DFT results

We ran PBEsol on monoclinic HgK2SeTe in #11 (remark: without LO-TO splitting) and found that its highest Γ-point phonon frequency is 204 cm-1. When a sodium substitutional on lithium in a sheet of PdLi2I6 (sublattice concentration 1/8) is calculated with AM05, the ionization energy is 6.1 eV. We ran HISS on the (11-20) surface of Cd3ZnS3Te in P3m1 (6.2 Å film) (remark: doubtful: it includes the strain energy of another functional's geometry) and found that its E_surf is 0.3 J m-2. We ran HSE06 on a neutral Hf-on-Al antisite (next to 8 Al and 4 Hf) in HfCr2Al5 in C2/m (32-atom cell, from the pure elements) (remark: doubtful: it includes the strain energy of another functional's geometry) and found that its energy of formation is 1.3 eV. When the alpha-gadolinium sesquisulfide (001) surface (t_film = 15.1 Å) is calculated with HSE12, the ionization energy is 5.1 eV. When a neutral vacancy on the antimony sublattice in orthorhombic LiK2Sb in #63 (32-atom cell, chemical potentials of the pure elements) is calculated with MACE-MPA-0 (machine-learned potential), the energy of formation is 2.5 eV. When a sheet of monoclinic Hf2S3Te in #6 (2-layer) is calculated with r2SCAN+D3(BJ), the calculated smallest valence-to-conduction band gap at the same k-point is 0.354 eV. We ran r²SCAN on a sheet of CrLiBr4 and found that its highest spin magnetic moment among all atomic sites is 2.960 μ_B. We ran EAM (force field) on the tetragonal PdPtZr6 (100) surface in #139 (t_film = 7.0 Å) and found that its E_surf is 1.4 J m-2. When monoclinic Al4ZnGeN6 in #8 is calculated with r²SCAN, the calculated widest band gap in the vicinity of the Fermi level is 3.432 eV and the calculated energy of the lowest unoccupied state relative to the highest occupied state is 3.432 eV. We ran HSE06 on a neutral Hf vacancy in HfTiMoNi in P4mm (32-atom cell, from the pure elements) (remark: doubtful: it includes the strain energy of another functional's geometry) and found that its energy of formation is 3.8 eV. We ran HSE06+D3(BJ) on SnSSe in Pmc21 and found that its lowest photon energy hν with α ≥ 10 μm⁻¹ is 2.629 eV, its R(589 nm) is 27.08 %, its real refractive index (589 nm) is 3.169, its k at 589 nm is 0.056, its real refractive index (193 nm) is 2.584 and its k at 193 nm is 2.468. When HfZr5In6 in Immm is calculated with PBEsol, the V/N is 21 A^3/atom. We ran PBEsol on a tungsten substitutional on molybdenum in Chevrel-phase Mo6SrSe8 (sublattice concentration 1/12) and found that its average DOS within approximately ±0.4 eV of the Fermi level is 0.425 states/eV per atom. When monoclinic SnSiS2Te2 in #4 is calculated with HSE06+D3(BJ), the lowest photon energy hν with α ≥ 10 μm⁻¹ is 2.466 eV, the R(589 nm) is 24.42 %, the real refractive index (589 nm) is 2.954, the k at 589 nm is 0.005, the real refractive index (193 nm) is 2.219 and the k at 193 nm is 1.639. We ran r²SCAN on BaSrIn4P4 in P2/m and found that its bulk elastic modulus is 55 GPa. When pyrite-type GeN2 in Pa-3 is calculated with TASK, the calculated electronic band gap is 3.4 eV. When a neutral Pt vacancy in VPtGa in Cmcm (24-atom cell, from the pure elements) is calculated with HSE06 (remark: doubtful: it includes the strain energy of another functional's geometry), the energy of formation is 2.7 eV. We ran PBEsol on tetragonal BiPd7Te2 in #139 and found that its heat of formation is -0.2 eV atom⁻¹. We ran HSE06 on the monoclinic Zn2Fr2Te3 (010) surface in #12 (t_film = 8.9 Å) (remark: doubtful: the cells may differ in a second way, such as a distortion that only some of them made, so their differences needn't come from the stated change) and found that its ionization energy is 4.9 eV. We ran HSE06 on the (100) surface of ScPd7Ga2 in I4/mmm (6.0 Å film) and found that its E_vac − EF is 4.4 eV. When a neutral Pd-on-Zn antisite (8-fold site) in HfPdZn4 in P4/mmm (24-atom cell, from the pure elements) is calculated with BEEF-vdW (remark: doubtful: it includes the strain energy of another functional's geometry), the energy of formation is -0.4 eV. When the (100) surface of CaGeO3 perovskite in Pnma (8.0 Å film) is calculated with r²SCAN, the ionization energy is 6.5 eV. We ran HSE06 on monoclinic Mn16SiGe in #12 and found that its calculated electronic band gap is 0.0 eV. We ran HSE06 on an aluminum substitutional on germanium in tetragonal Pt2Ge in #139 (sublattice concentration 1/8) and found that its average DOS within approximately ±0.4 eV of the Fermi level is 0.232 states/eV per atom. We ran HSE06 on rhombohedral BiLa3O in #166 and found that its average DOS within approximately ±0.4 eV of the Fermi level is 0.877 states/eV per atom. We ran r²SCAN on a cobalt substitutional on zinc in chalcopyrite zinc tin phosphide (Co doping level: 12.5%) and found that its a-axis lattice constant is 5.639 Å, its c is 11.28 Å, its mean distance between the dopant and its 4 nearest neighbours is 2.296 Å and its relative change in volume per atom is -0.694 %. We ran SevenNet-0 (machine-learned potential) on rhombohedral HfZn2GeO6 in #146 and found that its shear sound speed (polycrystalline) is 2.135 km s⁻¹ and its Debye temperature from elastic constants is 322.2 K. We ran PBEsol on triclinic Hg2Ag3LiSi2Se8 in #1 and found that its V/N is 25 A^3/atom. When the monoclinic AlGa4InSb6 (010) surface in #8 (t_film = 19.6 Å) is calculated with HISS+SOC (remark: doubtful: it includes the strain energy of another functional's geometry), the E_surf is 0.5 J m-2. When a neutral native carbon interstitial in hexagonal Zr3MgC2 in #194 (36 atoms per supercell) is calculated with r²SCAN, the average DOS within approximately ±0.4 eV of the Fermi level is 0.474 states/eV per atom. When monoclinic Nb2AlTiC4 in #12 is calculated with PBEsol, the bulk elastic modulus is 274 GPa.